DFT results

When Li$_3$FeHP$_2$O$_8$ (P$\bar{1}$) is calculated with r2SCAN+U shifted to the HSE06 gap, the refractive index at long wavelengths is 1.66, the electronic permittivity is 2.77, the refractive index at 589 nm is 1.68, the birefringence at long wavelengths is 0.053, the birefringence at 589 nm is 0.055 and the Abbe number is 68.
When half-Heusler TaCoSn (F$\bar{4}$3m) is calculated with r2SCAN shifted to the HSE06 gap, the refractive index at long wavelengths is 4.32, the electronic permittivity is 18.7, the refractive index at 589 nm is 6.06, the onset of direct absorption at 1 per μm is 1.97 eV, the computed onset above band gap is 0.45 eV and the onset of direct absorption at 10 per μm is 2.14 eV.
When Cs2RbI3 (P-3m1) is calculated with r2SCAN+rVV10 shifted to the HSE06 gap, the refractive index at long wavelengths is 1.70, the electronic permittivity is 2.89, the refractive index at 589 nm is 1.74, the birefringence at long wavelengths is 0.002, the birefringence at 589 nm is 0.002 and the Abbe number is 27.
When Na2CoGeO4 (Pmn21) is calculated with r2SCAN+U shifted to the HSE06 gap, the refractive index at long wavelengths is 1.69, the electronic permittivity is 2.86, the refractive index at 589 nm is 1.72, the birefringence at long wavelengths is 0.026, the birefringence at 589 nm is 0.031 and the Abbe number is 31.
We ran r2SCAN+U+rVV10 shifted to the HSE06 gap on Mn$_2$(OH)$_2$BrCl (P3m1) and found that its refractive index at long wavelengths is 1.87, its electronic permittivity is 3.49, its refractive index at 589 nm is 1.90, its birefringence at long wavelengths is 0.012, its birefringence at 589 nm is 0.010 and its Abbe number is 36.
We ran r2SCAN shifted to the HSE06 gap on YZnF$_5$ (C2/c) and found that its refractive index at long wavelengths is 1.45, its electronic permittivity is 2.11, its refractive index at 589 nm is 1.46, its birefringence at long wavelengths is 0.016, its birefringence at 589 nm is 0.017 and its Abbe number is 96.
When Fr$_2$O$_2$ (Immm) is calculated with r2SCAN+rVV10 shifted to the HSE06 gap, the refractive index at long wavelengths is 1.81, the electronic permittivity is 3.28, the refractive index at 589 nm is 1.85, the birefringence at long wavelengths is 0.069, the birefringence at 589 nm is 0.070 and the onset of direct absorption at 1 per μm is 3.38 eV.
We ran r2SCAN shifted to the HSE06 gap on LiPdRhF$_6$ (P$\bar{3}$1c) and found that its refractive index at long wavelengths is 1.84, its electronic permittivity is 3.39, its refractive index at 589 nm is 1.93, its birefringence at long wavelengths is 0.015, its birefringence at 589 nm is 0.033 and its Abbe number is 10.
When C$_{18}$H$_{17}$ClFNOS (P2$_1$) is calculated with r2SCAN+rVV10 shifted to the HSE06 gap, the refractive index at long wavelengths is 1.75, the electronic permittivity is 3.06, the refractive index at 589 nm is 1.79, the birefringence at long wavelengths is 0.096, the birefringence at 589 nm is 0.103 and the Abbe number is 24.
When Rb4TlZn3F12 (Im-3m) is calculated with r2SCAN shifted to the HSE06 gap, the refractive index at long wavelengths is 1.87, the electronic permittivity is 3.48, the refractive index at 589 nm is 1.34, the onset of direct absorption at 1 per μm is 1.41 eV, the computed onset above band gap is 0.00 eV and the onset of direct absorption at 10 per μm is 1.41 eV.
We ran r2SCAN+U+rVV10 shifted to the HSE06 gap on TiGeO3 (I4/m) and found that its refractive index at long wavelengths is 2.24, its electronic permittivity is 5.00, its refractive index at 589 nm is 2.34, its birefringence at long wavelengths is 0.018, its birefringence at 589 nm is 0.018 and its onset of direct absorption at 1 per μm is 3.70 eV.
We ran r2SCAN+rVV10 shifted to the HSE06 gap on CuRe$_2$O$_8$·4H$_2$O (P$\bar{1}$) and found that its refractive index at long wavelengths is 1.72, its electronic permittivity is 2.96, its refractive index at 589 nm is 1.74, its birefringence at long wavelengths is 0.038, its birefringence at 589 nm is 0.040 and its Abbe number is 50.
When C$_{13}$H$_{18}$N$_4$O$_2$ (P$\bar{1}$) is calculated with r2SCAN+rVV10 shifted to the HSE06 gap, the refractive index at long wavelengths is 1.70, the electronic permittivity is 2.90, the refractive index at 589 nm is 1.73, the birefringence at long wavelengths is 0.285, the birefringence at 589 nm is 0.322 and the Abbe number is 30.
We ran r2SCAN shifted to the HSE06 gap on Sr$_2$(CN$_2$)Br$_2$ (C2/m) and found that its refractive index at long wavelengths is 1.81, its electronic permittivity is 3.27, its refractive index at 589 nm is 1.84, its birefringence at long wavelengths is 0.238, its birefringence at 589 nm is 0.261 and its Abbe number is 35.
We ran r2SCAN+U shifted to the HSE06 gap on LuCoO$_3$ perovskite and found that its refractive index at long wavelengths is 2.36, its electronic permittivity is 5.55, its refractive index at 589 nm is 2.47, its birefringence at long wavelengths is 0.047, its birefringence at 589 nm is 0.061 and its Abbe number is 14.
We ran r2SCAN shifted to the HSE06 gap on RbK₂CdH₅ (I4/mcm) and found that its refractive index at long wavelengths is 1.70, its electronic permittivity is 2.89, its refractive index at 589 nm is 1.74, its birefringence at long wavelengths is 0.025, its birefringence at 589 nm is 0.028 and its Abbe number is 22.
When GaSb$_3$(PO$_4$)$_6$ (R3) is calculated with r2SCAN shifted to the HSE06 gap, the refractive index at long wavelengths is 1.64, the electronic permittivity is 2.71, the refractive index at 589 nm is 1.66, the birefringence at long wavelengths is 0.001, the birefringence at 589 nm is 0.002 and the Abbe number is 56.
We ran r2SCAN shifted to the HSE06 gap on Zn$_2$In$_2$O$_5$ (P6$_3$/mmc) and found that its refractive index at long wavelengths is 1.98, its electronic permittivity is 3.94, its refractive index at 589 nm is 2.09, its birefringence at long wavelengths is 0.034, its birefringence at 589 nm is 0.035 and its onset of direct absorption at 1 per μm is 2.53 eV. Measurements on Zn2In2O5 (phase not stated) find a refractive index of 2.4 (film, approximate value).
We ran r2SCAN+rVV10 shifted to the HSE06 gap on Na$_2$In$_2$SnSe$_6$ (C2/m) and found that its refractive index at long wavelengths is 2.62, its electronic permittivity is 6.87, its refractive index at 589 nm is 2.95, its birefringence at long wavelengths is 0.194, its birefringence at 589 nm is 0.383 and its onset of direct absorption at 1 per μm is 2.11 eV.
We ran r2SCAN+rVV10 shifted to the HSE06 gap on Tl$_2$InPaS$_4$ (P2/m) and found that its refractive index at long wavelengths is 2.99, its electronic permittivity is 8.94, its refractive index at 589 nm is 3.32, its birefringence at long wavelengths is 0.313, its birefringence at 589 nm is 0.615 and its onset of direct absorption at 1 per μm is 1.21 eV.
We ran r2SCAN+U shifted to the HSE06 gap on Y2V3O9 (P21) and found that its refractive index at long wavelengths is 2.45, its electronic permittivity is 6.02, its refractive index at 589 nm is 2.95, its birefringence at long wavelengths is 0.081, its birefringence at 589 nm is 0.140 and its onset of direct absorption at 1 per μm is 2.11 eV.
When Ba$_3$Bi$_2$Se$_6$ (C2/m) is calculated with r2SCAN shifted to the HSE06 gap + spin-orbit coupling, the refractive index at long wavelengths is 2.98, the electronic permittivity is 8.88, the refractive index at 589 nm is 3.79, the birefringence at long wavelengths is 0.260, the birefringence at 589 nm is 0.579 and the onset of direct absorption at 1 per μm is 1.31 eV.
We ran r2SCAN shifted to the HSE06 gap + spin-orbit coupling on BaCaPa$_2$O$_7$ (I$\bar{4}$m2) and found that its refractive index at long wavelengths is 1.89, its electronic permittivity is 3.59, its refractive index at 589 nm is 1.93, its birefringence at long wavelengths is 0.040, its birefringence at 589 nm is 0.040 and its Abbe number is 38.
When WMo$_2$Cl$_{12}$ (P$\bar{3}$1m) is calculated with r2SCAN+U+rVV10 shifted to the HSE06 gap, the refractive index at long wavelengths is 2.25, the electronic permittivity is 5.07, the refractive index at 589 nm is 2.57, the birefringence at long wavelengths is 0.017, the birefringence at 589 nm is 0.302 and the onset of direct absorption at 1 per μm is 1.72 eV.
We ran r2SCAN+U shifted to the HSE06 gap on Ba$_2$Fe$_2$Ti$_4$O$_{13}$ (C2/m) and found that its refractive index at long wavelengths is 2.14, its electronic permittivity is 4.60, its refractive index at 589 nm is 2.22, its birefringence at long wavelengths is 0.085, its birefringence at 589 nm is 0.094 and its Abbe number is 20.
We ran r2SCAN+rVV10 shifted to the HSE06 gap on C$_{19}$H$_{13}$IN$_2$O$_2$ (P2$_1$) and found that its refractive index at long wavelengths is 1.89, its electronic permittivity is 3.56, its refractive index at 589 nm is 1.97, its birefringence at long wavelengths is 0.315, its birefringence at 589 nm is 0.393 and its Abbe number is 13.
We ran r2SCAN+rVV10 shifted to the HSE06 gap on C$_{13}$H$_{13}$ClFNO$_6$ (P2$_1$) and found that its refractive index at long wavelengths is 1.67, its electronic permittivity is 2.79, its refractive index at 589 nm is 1.70, its birefringence at long wavelengths is 0.195, its birefringence at 589 nm is 0.215 and its Abbe number is 33.
We ran r2SCAN+rVV10 shifted to the HSE06 gap on CuCrP$_2$S$_6$ (P2$_1$/c) and found that its refractive index at long wavelengths is 2.67, its electronic permittivity is 7.13, its refractive index at 589 nm is 2.96, its birefringence at long wavelengths is 0.438, its birefringence at 589 nm is 0.584 and its onset of direct absorption at 1 per μm is 2.37 eV.
When C12H9Cl2N3O4 (P-1) is calculated with r2SCAN+rVV10 shifted to the HSE06 gap, the refractive index at long wavelengths is 1.81, the electronic permittivity is 3.26, the refractive index at 589 nm is 1.86, the birefringence at long wavelengths is 0.467, the birefringence at 589 nm is 0.526 and the Abbe number is 20.
We ran r2SCAN+U shifted to the HSE06 gap on BiNi$_2$SbO$_6$ (R3) and found that its refractive index at long wavelengths is 2.21, its electronic permittivity is 4.88, its refractive index at 589 nm is 2.29, its birefringence at long wavelengths is 0.033, its birefringence at 589 nm is 0.028 and its Abbe number is 20.
We ran r2SCAN+rVV10 shifted to the HSE06 gap on C$_{18}$H$_{10}$Cl$_2$N$_4$O$_4$ (P$\bar{1}$) and found that its refractive index at long wavelengths is 1.81, its electronic permittivity is 3.27, its refractive index at 589 nm is 1.85, its birefringence at long wavelengths is 0.296, its birefringence at 589 nm is 0.335 and its Abbe number is 25.
When Li$_4$GeSiO$_6$ (C2) is calculated with r2SCAN shifted to the HSE06 gap, the refractive index at long wavelengths is 1.73, the electronic permittivity is 3.00, the refractive index at 589 nm is 1.75, the birefringence at long wavelengths is 0.037, the birefringence at 589 nm is 0.039 and the Abbe number is 76.